r²SCAN+U gives a configurationally random alloy of NiMnxCu1−xF6 (x = 0.75) (R-3, no. 148) a mixing energy per atom (ΔE_mix) of 10.9 meV atom⁻¹, a solid-solution interaction parameter W of 0.464 eV per shared site, a spin magnetisation per atom of 0.50 μ_B/atom, a crystallographic density D_x of 4.19 g/cc and a departure of the cell volume from Vegard's law (positive if larger) of -0.2 %.